When a PKA on the Hf sublattice of HfO₂ (baddeleyite-type P2_1/c (a < b < c, β = 99°), 7-fold coordinated by O, 192 atoms, T = 0 K, PKA direction [-0.66 0.46 -1], 10° from the direction toward a bonded neighbour, passing 0.4 Å from the O atom 2.2 Å ahead) is calculated with r2SCAN molecular dynamics, the farthest excursion of the struck atom (after a recoil of 42.8 eV) is 3.01 Å, the farthest excursion of the struck atom (after a recoil of 51.4 eV) is 3.55 Å, the farthest excursion of the struck atom (after a recoil of 56.3 eV) is 3.87 Å and the farthest excursion of the struck atom (after a recoil of 61.6 eV) is 5.00 Å.
We ran RPBE//rev-vdW-DF2 on the Co(CO)₂(NO)* fragmentation step giving Co(CO)₂* + NO* on an Co(0001) slab (remark: this method puts whole depositions too far uphill; a ligand is bound by another atom than usual) and found that its reaction energy (each species adsorbed separately) is -0.38 eV.
When the Al–vacancy pair (Al_C–V_C) in cubic C in Fd-3m (q = -1, S = 1, approximate D3d symmetry) is calculated with HSE06, the net spin on all the Al atoms is 0.04 electrons and the net spin on all the C atoms is 1.96 electrons.
When the gas-phase dissociation Zr(SiH3)(NMe2)3 → Zr(SiH3)(NMe2)2 + NMe2 is calculated with r2SCAN-D4//ωB97X-D3(BJ) (remark: not checked against measurements), the bond dissociation energy at 0 K is 3.78 eV.
When a Si dangling bond (backed by three Si, a model of the Pb1 centre) with added H near the interface of model 2 of the SiO₂/Si(001) interface (distance from interface 2 into the Si: 1.1 Å) is calculated with HSE06 (remark: one site in one model; a lower structure may be missing; this method missed its lab check), the binding energy (positive if bound) relative to a free H atom (charge 0 before and after) is 3.30 eV, the binding energy (positive if bound) relative to a free H atom (Fermi level at the VBM of Si) is 3.25 eV, the binding energy (positive if bound) relative to a free H atom (Fermi level at mid-gap of Si) is 3.30 eV and the binding energy (positive if bound) relative to a free H atom (Fermi level at the CBM of Si) is 3.30 eV.
We ran LAK on r2SCAN geometries on an O atom (bonded to 1 In and 3 Zn; 3.38 Å from the defect) at an O vacancy (charge +2; the missing O was bonded to 1 In, 1 Ga and 1 Zn; nearest metals Zn at 2.7 Å, Zn at 2.7 Å, Ga at 2.8 Å, In at 3.1 Å and Ga at 3.6 Å) in In-Ga-Zn oxide (amorphous, 2:1:2 metal atomic ratio) (remark: such values missed their lab check; a learned potential made the glass; includes a lasting rearrangement of the glass) and found that its quadrupole coupling C_Q of ¹⁷O is -2.70 MHz.
When the gas-phase protolysis Pt(CH3)2(cod) + CH3CH2OH → Pt(CH3CH2O)(CH3)(cod) + CH4 (cod: 1,5-cyclooctadiene) is calculated with transition-state theory with Eckart tunneling on r2SCAN-D4//ωB97X-D3(BJ) (remark: the same calculation in ωB97M-V missed its lab check on rates), the log10 of the rate constant in cm³ molecule⁻¹ s⁻¹ (100 °C, high-pressure limit) is -30.0, the log10 of the rate constant in cm³ molecule⁻¹ s⁻¹ (200 °C, high-pressure limit) is -27.1, the log10 of the rate constant in cm³ molecule⁻¹ s⁻¹ (300 °C, high-pressure limit) is -25.1 and the log10 of the rate constant in cm³ molecule⁻¹ s⁻¹ (400 °C, high-pressure limit) is -23.7.
When the gas-phase reaction RhClF₂ + HF → RhF₃ + HCl is calculated with collision-limit rate theory on CCSD(T)//ωB97X-D3(BJ) (remark: the same calculation in ωB97M-V missed its lab check on rates; no saddle was found, and the real rate may be far lower), the log10 of an upper bound on the rate constant in cm³ molecule⁻¹ s⁻¹ (100 °C, high-pressure limit) is -21.8, the log10 of an upper bound on the rate constant in cm³ molecule⁻¹ s⁻¹ (200 °C, high-pressure limit) is -19.1, the log10 of an upper bound on the rate constant in cm³ molecule⁻¹ s⁻¹ (300 °C, high-pressure limit) is -17.3 and the log10 of an upper bound on the rate constant in cm³ molecule⁻¹ s⁻¹ (400 °C, high-pressure limit) is -16.1.
We ran harmonic transition-state theory on optB88-vdW//rev-vdW-DF2 on *HCHO → *HCO + *H on Mo(110) predosed with bromine to 6.2 atoms nm⁻² (cell cross-section 1.12 nm^2) (remark: the same calculation in rev-vdW-DF2 missed its lab check on clean surfaces' barriers) and found that its log10 of the forward rate constant in s⁻¹ (200 °C) is 10.3, its log10 of the forward rate constant in s⁻¹ (300 °C) is 10.8, its log10 of the forward rate constant in s⁻¹ (400 °C) is 11.1 and its log10 of the backward rate constant in s⁻¹ (300 °C, per site at unit coverages) is 4.4.
We ran r2SCAN on Ir interstitial migration in orthorhombic TiSi in Pnma (a > c > b) and found that its Bader charge of Ir (in the lowest state) is -2.07 e, its magnetic moment of Ir (in the lowest state) is 0 μB, its relaxation volume (in the lowest state) is 25.3 Å³, its shortest Ir-Si distance (in the lowest state) is 2.32 Å and its shortest Ir-Ti distance (in the lowest state) is 2.36 Å.
When an ordered monolayer of the alkyne C12H5F17 (R-C≡CH → RCC* + ½ H2, R = 1H,1H,2H,2H-perfluorodecyl) on bare RuAl(110) surface (2.66 molecules per square nanometre, with 1 in the computational cell) is calculated with BEEF-vdW on rev-vdW-DF2 geometries (remark: not checked against measurements; r2SCAN+rVV10's magnetism here may be an artefact), the reaction energy per molecule (from the uncoated surface and the gas, negative if favourable) is -2.64 eV and the work function of the uncoated surface is 4.91 eV.
When the band of the O-H stretch of OH bonded to In and Zr (mixed with the O-H stretch of OH bonded to Ga; one mode per cell) at the reacting site after the step O-ZrCl3* + H2O → O-ZrCl2(OH)* + HCl (earlier: ZrCl4 binds at O-H and loses Cl as HCl) on amorphous InGaZnO4 with 6.9 OH per nm² (1.2 nm² cell) is calculated with rev-vdW-DF2 (remark: one small patch, and a learned potential made the glass; other bonds also changed, which the equation doesn't show; the product may have lower forms), the mean length of the stretching bonds is 0.972 Å.
We ran rev-vdW-DF2//r2SCAN+rVV10 on the reaction SiH2Cl* → SiH2* + Cl* (decomposition of an adsorbed fragment; the group's Cl moves to a surface Si atom that is three or more bonds from its site, and its Si atom bonds to a surface Si atom that is two bonds from its site) at the two atoms of one dimer (Si-SiH2Cl and Si-Cl) on otherwise clean Si(001)-2×1 with one C atom occupying the closest equivalent top site that is not bonded to the site (periodic surface cell, 2.36 nm²) (remark: not checked against measurements; the reference surface relaxed to a lower form) and found that its reaction energy (to the product, at the best site found) is -0.56 eV.
When the removal of one surface atom as GeBr(g) on Ge(111) with top-site H termination (one H per top Ge atom) and 2.4 Br per nm² substituted for H (1.25 nm^2 surface supercell) is calculated with HSE06//r2SCAN+rVV10 (remark: not checked against measurements; an upper bound), the removal energy (at the easiest site found, with any ligands taken from the surface) is 4.81 eV.
We ran r2SCAN+rVV10 on the reaction 1/2 O2(g) → O(surface) on initially clean Ag(111) after adsorption of 4.6 O atoms per nm² (0.86 nm^2 surface supercell) (remark: this method missed its lab check; a rebuilt layer, which a real surface needn't reach) and found that its mean reaction energy (from zero up to this coverage) is -0.59 eV and its mean reaction energy (from 3.5 per nm² up to this coverage) is -0.54 eV.
We ran r2SCAN on Sb solute in cubic AuAl₂ in Fm-3m (rich limits from the elemental reference phases or the onset of spontaneous vacancy formation, neglecting secondary compound phases) (remark: this method missed its lab check) and found that its equilibrium activation energy of diffusion by Al vacancies, from its most stable site (Au-rich) is 1.93 eV and its equilibrium activation energy of diffusion by Al vacancies, from its most stable site (Al-rich) is 3.56 eV.
We ran HSE06 on the nitrogen-vacancy–hydrogen complex near the interface of Si₃N₄-capped polar Al₀.₂₅Ga₀.₇₅N (within amorphous Si₃N₄, 1.2 Å from interface 1 (Al₀.₂₅Ga₀.₇₅N (0001), metal face, against Si₃N₄)) (remark: one site in one model; a metastable level; the glass itself may hold the carrier; the passivant doesn't stay bonded at the defect; its depth differs with its charge; this method missed its lab check) and found that its transition level above valence band of Al0.25Ga0.75N (+4/+3) is 0.85 eV.
We ran optB88-vdW//rev-vdW-DF2 on SiCl₃(ads) → SiCl₂(ads) + Cl(ads) on Ni-terminated δ-Ni₂Si(100) (axes b < a < c), Si-precovered at 13.4 nm⁻² (cell cross-section 1.05 nm^2) (remark: the same calculation in rev-vdW-DF2 missed its lab check on clean surfaces' barriers; the surface itself rearranges; the layer rearranges into a higher form than its reference, and a lower one may exist; the barrier may be too high, as the path starts above the reactants' lowest state; the saddle has no imaginary mode on a rigid slab) and found that its reverse activation barrier from the separately adsorbed products is 1.26 eV.
We ran HSE06 on r2SCAN geometries on an O atom (bonded to 1 In, 1 Ga and 1 Zn; 3.47 Å from the defect) at an O vacancy with one H 2.5 Å away (charge -1; as H on metal; the missing O was bonded to 2 In, 1 Ga and 1 Zn; the metals nearest to the vacant site are In at 1.8 Å, In at 1.9 Å, Ga at 2.3 Å, Zn at 2.5 Å and Zn at 3.7 Å) in In-Ga-Zn oxide (amorphous, 1:3:2 metal atomic ratio) (remark: such values missed their lab check; a learned potential made the glass; metals trap two of the electrons, and in HSE06 such forms are almost never as stable as charge +1) and found that its quadrupole coupling C_Q of ¹⁷O is 5.08 MHz.
We ran r2SCAN on Cu at an interstitial site in cubic Mo₃Si in Pm-3n (remark: not checked against measurements) and found that its solution energy (against bulk Cu) is 6.04 eV.
When O interstitial at the (10-11) CTB in hexagonal Ru in P6₃/mmc is calculated with PBEsol on r2SCAN geometries (remark: not checked against measurements), the segregation energy (on the lowest site in the fault, negative if bound) is -0.835 eV.
We ran TASK on interstitial hydrogen near the interface between GeO₂ and Ge(111) (amorphous GeO₂ layer, 5.8 Å away from interface 1, bonded to 1 oxygen atom(s) when the charge is +1 and 1 when it is -1) (remark: one site in one model; a metastable level in HSE06; includes a wider rearrangement of the stack; the H stays a proton, with its electrons on the stack's own atoms; its depth differs with its charge; the same calculation in HSE06 missed its lab check) and found that its transition level above valence band of Ge (+1/0) is 0.60 eV.
We ran LAK with a full core hole on r2SCAN geometries on an O atom (neighbours Ga at 1.78 Å (which has 4 O), Ga at 1.97 Å (6 O), Ga at 2.00 Å (6 O)) in Ga₂O₃ with an amorphous structure (no defects, quench #8, broadening = 1 eV, energy calibrated to expt. ZnO peak) (remark: such values missed their lab check; a learned potential made the glass) and found that its onset of the O K-edge absorption (where the cross-section reaches 0.25 Mb) is 531.94 eV, its centroid of the O K-edge absorption (over 528 to 548 eV) is 538.91 eV, its peak energy of the O K-edge absorption (1st of 3 peaks) is 535.1 eV, its peak energy of the O K-edge absorption (2nd of 3 peaks) is 539.4 eV and its peak energy of the O K-edge absorption (3rd of 3 peaks) is 546.8 eV.
When gaseous SeBr (name: selenium monobromide) is calculated with G0W0@ωB97X-D3(BJ)//ωB97X-D3(BJ) (remark: not checked against measurements), the binding energy of occupied level 1 (counted from the highest, with levels of like energy grouped) is 9.0 eV, the binding energy of occupied level 2 (counted from the highest, with levels of like energy grouped) is 9.4 eV, the binding energy of occupied level 3 (counted from the highest, with levels of like energy grouped) is 10.2 eV, the binding energy of occupied level 4 (counted from the highest, with levels of like energy grouped) is 11.7 eV, the binding energy of occupied level 5 (counted from the highest, with levels of like energy grouped) is 12.2 eV and the binding energy of occupied level 6 (counted from the highest, with levels of like energy grouped) is 12.7 eV.
We ran optB88-vdW//rev-vdW-DF2 on AlI3 adsorbed on Al/Sc-terminated Al3Sc(111) precovered with 2.5 (MeCp) per nm² (cell cross-section 2.03 nm^2) (remark: the same calculation in rev-vdW-DF2 missed its lab check on clean surfaces; the surface itself rearranges; it may split as it lands; may include a further rebuilding of the surface; the clean surface's cell may differ in width) and found that its change in adsorption energy from the clean surface (positive if weaker) is 0.90 eV.
When a surface O atom (bonded to H and Si, and to Fe of the adsorbate; donating an H bond to O; 0.3 Å below the adsorbate-free surface's top heavy atom) beside the adsorbed product of the step Fe(CO)5 → Fe(CO)4* + CO on α-cristobalite SiO₂(101) surface with 4.9 single silanol groups per nm² (surface coverage 0.61 nm⁻²) is calculated with r2SCAN ΔSCF on r2SCAN+rVV10 geometries (remark: its lab check passed, but had no case like this; the product may have lower forms), the initial-state part of the O 1s shift (relative to the substrate's own line) is 1.03 eV.
We ran rev-vdW-DF2 on r2SCAN+rVV10 geometries on the reaction Si-O + H2S → Si-SH + H-O of one molecule with one Si-O bond in amorphous Si₃₆O₇₅H₆ cell representing SiO₂ with one OH per six silicon atoms (single reaction site picked for a low TS: breaking bond 1.63 Å, first shell of attacked Si 4 O, first shell of leaving O 2 Si, angle at leaving atom 136°) (remark: the same calculation in r2SCAN+rVV10 missed its lab check on reaction energies; the glass is a bond-switching model) and found that its reaction energy (from the free gas and the empty glass, negative if favourable) is 0.49 eV.
We ran r2SCAN on HSE06 geometries on the H-H pair (Hᵢ–Hᵢ) in alpha-quartz GeO₂ in P3₁21 (charge +1, spin 1/2, about C1 symmetry, nucleus: O with 1 H at 0.98 Å and 2 Ge at 1.85 to 1.99 Å, 1.99 Å from the atom with the most spin) (remark: this charge is never the stable one) and found that its quadrupole coupling eQVzz/h of ¹⁷O is 8.41 MHz and its net spin on the atom (in its Voronoi cell) is 0.025 electrons.
When Au on Al's site in NbAl3 in I4/mmm (the lowest of the inequivalent sites) is calculated with r2SCAN (remark: not checked against measurements), the solution energy (against bulk Au and bulk Al) is 0.40 eV.
We ran HSE06-D3(BJ)//r2SCAN+rVV10 on the reaction N-SiH2Cl* + NH3 + NH3 → N-SiH2(NH2)* + NH3·HCl (co-reactant's ligand exchange; following N-H* + SiH2Cl2 → N-SiH2Cl* + HCl; the grafted Si is bonded to one NH of the surface) on β-Si3N4(0001) with 6.0 NH2 and 6.0 NH per nm² (1.50 nm² cell) (remark: not checked against measurements) and found that its co-adsorption energy of both molecules before reaction (negative if bound) is -0.67 eV and its reaction energy (from the separated reactants to the adsorbed products, before desorption) is -0.57 eV.
We ran rev-vdW-DF2 on the reaction Al(acac)* → Al* + acac* on Al-terminated NiAl(100) (acac: acetylacetonate) (remark: DFT didn't follow the whole path) and found that its Al-O distance in the transition state (breaking bond) is 1.88 Å, its magnitude of the transition state's imaginary frequency (rigid slab) is 56 cm-1, its net Bader charge on the adsorbate in the transition state is -1.90 e and its zero-point correction to the forward barrier is -0.02 eV.
We ran HSE06 on In replacing Al in α-Al₂O₃ in R-3c (spin magnetic moments of 1 and 0 μB in charge states -1 and -2, respectively) (remark: one charge is never the lowest (negative U)) and found that its mass-weighted displacement ΔQ between the charge states (-1/-2) is 2.53 amu^½ Å and its largest displacement of an atom between the charge states (-1/-2) is 0.20 Å.